Calculated properties

formula & space group & theory & result \\
\hline
Hf$_3$FeRh$_2$ intermetallic & P4/mmm, no. 123 & LDA & density of states within about 0.2 eV of the Fermi level 0.798 states/eV per atom; spin polarisation near the Fermi level 10.88 %; largest spin moment on one atom 0.781 μB \\
Pt2ZnGe2 & P-3m1 & r2SCAN & density of states within about 0.2 eV of the Fermi level 0.380 states/eV per atom \\